Relaxed structures from a DFT study of In on S's site in free-standing monolayer 1T-HfS2

They can include metastable forms and reference structures, such as a clean host or a free molecule. Learned potentials proposed many of the starting structures, and made any amorphous part.

A slab (Hf36InS71, charge +1), relaxed in rev-vdW-DF2:
108
Lattice="21.7761 0 0 -10.888 18.8586 0 0 0 19" pbc="T T F"
S 1.854 1.024 7.346
S 19.937 1.065 7.417
S -0.029 4.203 7.416
S 3.791 4.278 7.46
S 18.008 4.271 7.528
S 10.893 16.581 7.462
S 5.501 1.075 7.576
S 16.287 1.081 7.612
S -1.866 7.356 7.612
S 1.853 7.354 7.592
S -7.254 16.7 7.577
S 7.26 16.719 7.592
S -3.617 16.755 7.649
S 9.094 1.075 7.694
S 12.692 1.075 7.702
S 7.309 4.222 7.696
S 14.487 4.217 7.727
S 16.295 7.347 7.728
S 5.489 7.351 7.699
S -3.659 10.473 7.703
S -0.003 10.483 7.656
S 3.66 10.475 7.688
S 7.284 10.462 7.741
S -5.457 13.588 7.695
S -1.821 13.612 7.684
S 1.822 13.615 7.682
S 5.461 13.594 7.688
S 9.081 13.572 7.699
S 12.701 13.562 7.697
S 0.004 16.772 7.684
S 3.622 16.762 7.656
S 10.894 4.214 7.754
S 9.093 7.34 7.775
S 12.695 7.339 7.785
S 10.892 10.457 7.775
S 14.5 10.461 7.755
Hf 1.94 3.217 8.58
Hf 10.886 18.714 8.584
Hf 19.814 3.228 8.712
Hf -7.239 18.847 8.899
Hf 0.002 6.304 8.965
Hf 7.243 18.847 8.966
Hf 10.889 -0.001 9.147
Hf 5.482 3.15 9.068
Hf 16.283 3.139 9.132
Hf -3.65 6.331 9.133
Hf 3.653 6.315 9.089
Hf -1.813 9.434 9.098
Hf 1.814 9.431 9.081
Hf -3.628 12.571 9.148
Hf 0.002 12.574 9.125
Hf 3.63 12.572 9.14
Hf -5.436 15.71 9.086
Hf -1.811 15.713 9.119
Hf 1.814 15.713 9.125
Hf 5.442 15.714 9.081
Hf 9.06 15.68 9.089
Hf 12.715 15.68 9.07
Hf -3.621 18.854 9.086
Hf 3.626 18.854 9.097
Hf 9.076 3.146 9.188
Hf 12.687 3.147 9.191
Hf 7.271 6.287 9.191
Hf 10.891 6.287 9.243
Hf 14.513 6.288 9.218
Hf 5.454 9.433 9.172
Hf 9.08 9.426 9.236
Hf 12.703 9.426 9.243
Hf 16.32 9.441 9.192
Hf 7.261 12.561 9.172
Hf 10.893 12.561 9.192
Hf 14.515 12.569 9.189
S 3.463 2.109 10.324
S 1.765 5.059 10.323
S 9.202 17.942 10.324
S -9.169 17.95 10.326
S 18.299 2.106 10.379
S -1.748 5.1 10.379
S 0.009 8.306 10.5
S 5.513 17.84 10.5
S -5.52 17.855 10.472
S 7.204 2.075 10.564
S 10.886 2.075 10.628
S 14.557 2.068 10.597
S 5.389 5.197 10.56
S 16.38 5.21 10.6
S 3.594 8.344 10.566
S -3.586 8.361 10.597
S -5.428 11.537 10.629
S -1.802 11.505 10.574
S 1.811 11.499 10.565
S 5.433 11.53 10.614
S -7.268 14.726 10.565
S -3.642 14.689 10.569
S 0.001 14.667 10.574
S 3.649 14.684 10.565
S 7.273 14.716 10.566
S 10.896 14.736 10.561
S -1.839 17.812 10.568
S 1.838 17.81 10.574
S 9.052 5.221 10.661
S 12.715 5.22 10.67
S 7.235 8.372 10.651
S 10.887 8.382 10.695
S 14.539 8.38 10.671
S 9.069 11.549 10.652
S 12.707 11.552 10.662
In 0.719 1.685 11.654

A slab (Hf64InS127, charge +1), relaxed in r2SCAN+rVV10:
192
Lattice="29.0665 0 0 -14.5333 25.1724 0 0 0 19" pbc="T T F"
S 1.882 1.011 7.357
S 27.19 1.074 7.468
S -0.052 4.235 7.469
S 3.749 4.251 7.519
S 14.543 22.947 7.518
S 5.509 1.065 7.622
S 25.354 4.241 7.626
S -10.885 23.016 7.621
S 23.573 1.076 7.688
S 7.307 4.214 7.738
S -1.862 7.366 7.688
S 1.837 7.367 7.654
S 5.481 7.357 7.738
S -0.007 10.503 7.743
S 12.719 19.893 7.737
S 16.354 19.885 7.737
S 10.888 23.044 7.653
S -7.244 23.062 7.722
S 7.25 23.073 7.742
S 9.112 1.063 7.763
S 12.727 1.062 7.823
S 16.347 1.063 7.831
S 19.965 1.067 7.791
S 10.916 4.208 7.827
S 18.16 4.21 7.848
S 21.779 4.214 7.792
S 9.105 7.35 7.823
S 23.591 7.351 7.792
S -3.658 10.495 7.791
S 3.653 10.498 7.761
S 7.287 10.489 7.815
S 21.784 10.487 7.848
S -5.464 13.63 7.831
S -1.826 13.637 7.8
S 1.821 13.638 7.79
S 5.465 13.632 7.809
S 9.097 13.627 7.839
S -7.273 16.766 7.822
S -3.639 16.775 7.814
S -0.001 16.78 7.806
S 3.639 16.778 7.804
S 7.276 16.77 7.809
S 10.909 16.763 7.815
S 14.537 16.758 7.822
S 18.164 16.762 7.827
S -9.081 19.896 7.762
S -5.447 19.915 7.79
S -1.815 19.927 7.806
S 1.817 19.929 7.805
S 5.449 19.922 7.789
S 9.085 19.906 7.76
S -3.621 23.078 7.79
S 0.002 23.083 7.813
S 3.627 23.082 7.799
S 14.538 4.207 7.86
S 12.726 7.347 7.872
S 16.349 7.347 7.883
S 19.972 7.349 7.858
S 10.913 10.487 7.863
S 14.538 10.486 7.887
S 18.161 10.486 7.883
S 12.725 13.624 7.863
S 16.35 13.624 7.871
S 19.975 13.625 7.859
Hf 1.864 3.179 8.639
Hf 14.529 25.116 8.638
Hf 27.172 3.192 8.849
Hf -10.894 25.169 8.932
Hf 0.004 6.302 9.025
Hf 10.894 25.164 9.024
Hf 5.462 3.143 9.084
Hf 3.641 6.304 9.104
Hf 1.817 9.442 9.148
Hf -12.708 22.017 9.083
Hf -9.077 22.025 9.137
Hf 9.081 22.024 9.147
Hf 12.711 22.014 9.103
Hf -7.263 25.167 9.137
Hf 10.901 -0.001 9.231
Hf 18.165 -0.002 9.246
Hf 9.083 3.145 9.223
Hf 23.589 3.139 9.174
Hf -3.641 6.321 9.175
Hf 7.271 6.291 9.21
Hf -1.812 9.446 9.172
Hf 5.457 9.441 9.211
Hf -3.632 12.588 9.246
Hf 0.002 12.59 9.216
Hf 3.635 12.586 9.225
Hf -1.816 15.734 9.244
Hf 1.818 15.733 9.236
Hf 5.452 15.732 9.245
Hf -10.899 18.88 9.223
Hf -7.265 18.879 9.23
Hf -3.632 18.878 9.241
Hf 0.001 18.879 9.242
Hf 3.634 18.877 9.236
Hf 7.268 18.878 9.224
Hf 10.902 18.873 9.21
Hf 14.537 18.876 9.209
Hf -5.446 22.024 9.204
Hf -1.815 22.025 9.241
Hf 1.816 22.025 9.243
Hf 5.448 22.022 9.215
Hf 7.263 25.166 9.171
Hf 14.533 -0.001 9.263
Hf 12.714 3.145 9.279
Hf 16.345 3.146 9.29
Hf 19.972 3.148 9.252
Hf 10.901 6.291 9.285
Hf 14.533 6.292 9.316
Hf 18.165 6.295 9.309
Hf 21.797 6.295 9.264
Hf -5.456 9.448 9.253
Hf 9.087 9.438 9.279
Hf 12.718 9.439 9.319
Hf 16.349 9.44 9.329
Hf 19.981 9.44 9.309
Hf -7.269 12.59 9.29
Hf 7.269 12.586 9.263
Hf 10.902 12.585 9.299
Hf 14.534 12.586 9.318
Hf 18.167 12.587 9.316
Hf -9.084 15.735 9.279
Hf -5.449 15.733 9.263
Hf 9.085 15.731 9.263
Hf 12.72 15.731 9.278
Hf 16.352 15.732 9.284
S 3.45 2.105 10.355
S 1.77 5.06 10.362
S -12.815 24.278 10.354
S 12.852 24.256 10.361
S 25.576 2.1 10.454
S -1.747 5.119 10.454
S -9.169 24.173 10.501
S 9.158 24.153 10.549
S 7.193 2.089 10.583
S 21.852 2.081 10.639
S 5.389 5.199 10.562
S 23.669 5.213 10.63
S 0.012 8.311 10.55
S 3.601 8.331 10.589
S -3.593 8.354 10.639
S -1.801 11.503 10.648
S 1.813 11.496 10.632
S -10.929 21.045 10.583
S -7.298 21.009 10.627
S 7.3 21.001 10.631
S 10.936 21.035 10.588
S 14.542 21.052 10.561
S -5.493 24.134 10.627
S 5.487 24.127 10.648
S 10.871 2.089 10.682
S 14.53 2.088 10.715
S 18.188 2.086 10.701
S 9.045 5.228 10.678
S 12.702 5.233 10.731
S 16.356 5.233 10.742
S 20.009 5.227 10.712
S 7.236 8.366 10.67
S 10.882 8.381 10.732
S 21.828 8.377 10.712
S -5.43 11.524 10.701
S 5.433 11.514 10.67
S 9.069 11.533 10.717
S 12.709 11.542 10.75
S 19.996 11.538 10.742
S -7.26 14.692 10.715
S -3.625 14.677 10.688
S 0.005 14.668 10.669
S 3.632 14.672 10.672
S 7.263 14.686 10.694
S 10.897 14.699 10.717
S 14.532 14.705 10.731
S 18.169 14.702 10.731
S -5.455 17.843 10.682
S -1.816 17.83 10.68
S 1.822 17.828 10.675
S 5.46 17.838 10.672
S -9.091 17.86 10.682
S 9.095 17.856 10.669
S 12.722 17.869 10.669
S 16.345 17.871 10.676
S -3.649 20.986 10.666
S 0.001 20.977 10.679
S 3.65 20.981 10.668
S -1.83 24.122 10.682
S 1.827 24.119 10.688
S 14.53 8.386 10.759
S 18.178 8.384 10.754
S 16.352 11.543 10.759
In 0.735 1.674 11.643

A slab (Hf36InS71, net moment 1 μB), relaxed in rev-vdW-DF2:
108
Lattice="21.7761 0 0 -10.888 18.8586 0 0 0 19" pbc="T T F"
S -0.001 4.25 7.373
S 1.815 1.011 7.451
S 19.96 1.012 7.451
S 3.774 4.284 7.494
S 18.002 4.284 7.496
S 5.478 1.067 7.629
S 16.297 1.067 7.63
S -1.862 7.372 7.613
S 1.861 7.373 7.613
S 10.888 16.616 7.566
S 9.087 1.071 7.72
S 12.689 1.071 7.721
S 7.292 4.218 7.728
S 14.484 4.218 7.729
S 5.49 7.361 7.723
S 16.286 7.361 7.725
S -3.659 10.484 7.73
S 0 10.493 7.68
S 3.659 10.484 7.73
S -5.458 13.6 7.737
S -1.824 13.619 7.72
S 1.824 13.619 7.72
S 5.458 13.6 7.737
S -7.263 16.711 7.651
S 7.263 16.711 7.651
S -3.625 16.757 7.686
S 0 16.772 7.718
S 3.624 16.757 7.686
S 10.888 4.217 7.762
S 9.086 7.347 7.798
S 12.69 7.347 7.798
S 7.278 10.472 7.776
S 10.888 10.469 7.809
S 14.498 10.472 7.777
S 9.078 13.585 7.755
S 12.697 13.585 7.755
Hf 1.925 3.208 8.62
Hf 19.851 3.208 8.622
Hf 10.888 18.702 8.762
Hf 0.001 6.307 8.941
Hf -7.241 18.851 9.005
Hf 7.243 18.851 9.006
Hf 5.478 3.147 9.119
Hf 16.298 3.147 9.12
Hf -3.647 6.316 9.103
Hf 3.649 6.315 9.101
Hf -1.813 9.44 9.127
Hf 1.812 9.44 9.126
Hf -5.435 15.715 9.137
Hf 5.435 15.715 9.138
Hf -3.626 18.855 9.12
Hf 3.627 18.855 9.12
Hf 10.888 -0.001 9.174
Hf 9.081 3.149 9.2
Hf 12.694 3.149 9.2
Hf 7.264 6.296 9.219
Hf 14.513 6.296 9.219
Hf -5.446 9.43 9.217
Hf 5.446 9.43 9.217
Hf -7.252 12.557 9.222
Hf -3.627 12.574 9.184
Hf 0 12.577 9.158
Hf 3.627 12.574 9.184
Hf 7.252 12.557 9.221
Hf 10.888 12.567 9.243
Hf -9.044 15.676 9.163
Hf -1.811 15.715 9.162
Hf 1.811 15.715 9.163
Hf 9.044 15.676 9.163
Hf 10.888 6.293 9.258
Hf 9.075 9.431 9.265
Hf 12.701 9.431 9.265
S 3.447 2.143 10.361
S 18.329 2.143 10.362
S -1.741 5.083 10.367
S 1.743 5.083 10.367
S -9.158 17.934 10.423
S 9.158 17.933 10.424
S 0.001 8.293 10.512
S -5.504 17.856 10.541
S 5.504 17.855 10.541
S 7.208 2.086 10.605
S 10.888 2.085 10.644
S 14.568 2.086 10.605
S 5.386 5.213 10.589
S 16.391 5.213 10.59
S -3.586 8.343 10.606
S 3.587 8.343 10.605
S -1.805 11.503 10.609
S 1.805 11.503 10.608
S -7.256 14.713 10.636
S -3.639 14.686 10.612
S 0 14.669 10.621
S 3.64 14.686 10.612
S 7.257 14.713 10.636
S 10.888 14.717 10.628
S -1.836 17.82 10.604
S 1.836 17.82 10.604
S 9.054 5.224 10.677
S 12.722 5.224 10.677
S 7.236 8.37 10.686
S 10.888 8.379 10.722
S 14.541 8.37 10.687
S -5.428 11.53 10.663
S 5.428 11.53 10.663
S 9.066 11.541 10.696
S 12.711 11.541 10.696
In 0.004 2.894 11.627

A slab (Hf64InS127, net moment 1 μB), relaxed in r2SCAN+rVV10:
192
Lattice="29.0665 0 0 -14.5333 25.1724 0 0 0 19" pbc="T T F"
S -0.001 4.271 7.368
S 1.826 0.982 7.482
S 27.24 0.982 7.483
S 3.736 4.265 7.518
S 25.331 4.264 7.519
S -1.858 7.384 7.627
S 1.858 7.383 7.626
S 14.533 22.99 7.627
S 5.481 1.051 7.66
S 23.586 1.051 7.661
S 7.294 4.213 7.737
S 21.773 4.213 7.738
S 5.484 7.365 7.737
S 23.583 7.365 7.737
S 0 10.513 7.723
S -10.901 23.026 7.693
S 10.901 23.026 7.694
S -7.258 23.061 7.744
S 7.258 23.062 7.745
S 9.101 1.058 7.765
S 12.722 1.06 7.812
S 16.345 1.06 7.812
S 19.966 1.059 7.766
S 10.911 4.21 7.811
S 14.533 4.209 7.838
S 18.156 4.21 7.811
S 9.1 7.355 7.818
S 19.966 7.355 7.819
S -3.658 10.506 7.764
S 3.658 10.506 7.764
S 7.283 10.495 7.821
S 21.783 10.495 7.821
S -5.465 13.638 7.822
S -1.825 13.644 7.793
S 1.825 13.644 7.793
S 5.465 13.638 7.822
S -7.276 16.773 7.831
S -3.641 16.78 7.814
S 0 16.784 7.811
S 3.641 16.78 7.814
S 7.276 16.773 7.831
S 10.908 16.77 7.84
S 18.159 16.77 7.84
S -9.088 19.905 7.793
S -5.452 19.919 7.804
S -1.817 19.928 7.811
S 1.817 19.928 7.811
S 5.452 19.919 7.804
S 9.088 19.906 7.793
S 12.722 19.904 7.791
S 16.344 19.903 7.79
S -3.628 23.076 7.795
S 0 23.08 7.807
S 3.628 23.076 7.795
S 12.722 7.352 7.858
S 16.345 7.352 7.858
S 10.909 10.494 7.864
S 14.533 10.493 7.876
S 18.158 10.494 7.864
S 9.095 13.633 7.855
S 12.72 13.632 7.875
S 16.346 13.632 7.875
S 19.972 13.633 7.855
S 14.533 16.769 7.852
Hf 1.868 3.171 8.653
Hf 27.198 3.171 8.656
Hf 0 6.297 8.94
Hf 14.533 25.084 8.87
Hf 3.641 0 9.034
Hf 25.426 0 9.035
Hf 5.462 3.146 9.105
Hf 23.605 3.146 9.107
Hf -3.636 6.304 9.087
Hf 3.636 6.304 9.086
Hf -1.814 9.443 9.143
Hf 1.814 9.443 9.143
Hf 7.268 -0.001 9.155
Hf 10.9 0.001 9.229
Hf 18.167 0.001 9.23
Hf 21.799 -0.001 9.156
Hf 9.086 3.15 9.212
Hf 19.981 3.15 9.213
Hf 7.266 6.297 9.209
Hf 21.8 6.297 9.209
Hf -5.449 9.44 9.222
Hf 5.448 9.44 9.222
Hf -3.633 12.587 9.233
Hf 0 12.589 9.208
Hf 3.633 12.587 9.233
Hf -1.817 15.734 9.246
Hf 1.817 15.734 9.246
Hf -7.265 18.88 9.249
Hf -3.633 18.88 9.249
Hf 0 18.88 9.249
Hf 3.633 18.88 9.249
Hf 7.265 18.88 9.249
Hf -12.698 22.007 9.177
Hf -9.078 22.027 9.178
Hf -5.448 22.026 9.221
Hf -1.816 22.027 9.244
Hf 1.816 22.027 9.244
Hf 5.448 22.026 9.221
Hf 9.078 22.027 9.179
Hf 12.698 22.007 9.177
Hf 14.533 0.001 9.25
Hf 12.717 3.148 9.263
Hf 16.349 3.148 9.264
Hf 10.899 6.296 9.275
Hf 14.533 6.295 9.295
Hf 18.167 6.296 9.275
Hf 9.082 9.441 9.28
Hf 12.716 9.441 9.311
Hf 16.351 9.441 9.311
Hf 19.984 9.441 9.28
Hf -7.265 12.585 9.276
Hf 7.265 12.585 9.276
Hf 10.899 12.586 9.309
Hf 14.533 12.586 9.321
Hf 18.167 12.586 9.309
Hf -9.082 15.73 9.287
Hf -5.45 15.733 9.264
Hf 5.45 15.733 9.264
Hf 9.082 15.73 9.287
Hf 12.718 15.731 9.302
Hf 16.349 15.731 9.302
Hf -10.897 18.872 9.251
Hf 10.897 18.872 9.251
Hf 14.533 18.877 9.261
S 3.454 2.151 10.374
S 25.612 2.151 10.375
S -1.734 5.083 10.366
S 1.734 5.082 10.366
S 0 8.291 10.508
S -12.788 24.242 10.467
S 12.788 24.242 10.468
S 7.198 2.102 10.597
S 21.868 2.102 10.598
S 5.383 5.215 10.563
S 23.683 5.216 10.564
S -3.591 8.331 10.59
S 3.591 8.33 10.59
S -1.805 11.495 10.631
S 1.805 11.495 10.631
S -10.913 21.029 10.646
S 10.914 21.029 10.647
S 14.534 21.034 10.632
S -5.486 24.141 10.639
S 5.486 24.141 10.639
S -9.146 24.173 10.559
S 9.146 24.173 10.56
S 10.872 2.096 10.673
S 14.533 2.095 10.699
S 18.195 2.096 10.673
S 9.047 5.231 10.669
S 12.706 5.235 10.715
S 16.361 5.235 10.715
S 20.019 5.231 10.67
S 7.235 8.366 10.675
S 10.883 8.38 10.729
S 14.533 8.383 10.744
S 18.183 8.38 10.73
S 21.832 8.367 10.676
S -5.429 11.516 10.682
S 5.429 11.516 10.682
S 9.068 11.53 10.726
S 19.999 11.53 10.727
S -7.258 14.685 10.717
S -3.626 14.672 10.686
S 0 14.665 10.674
S 3.626 14.672 10.686
S 7.258 14.685 10.717
S 10.894 14.693 10.738
S 18.172 14.693 10.738
S -5.452 17.84 10.692
S -1.817 17.83 10.686
S 1.817 17.83 10.686
S 5.452 17.84 10.692
S -9.086 17.854 10.701
S 9.086 17.853 10.701
S 12.716 17.86 10.709
S 16.351 17.86 10.709
S -7.288 21.006 10.654
S -3.646 20.988 10.679
S 0 20.982 10.683
S 3.646 20.988 10.679
S 7.288 21.005 10.654
S -1.828 24.129 10.678
S 1.828 24.129 10.679
S 12.711 11.537 10.752
S 16.356 11.537 10.752
S 14.533 14.696 10.751
In 0.004 2.941 11.632
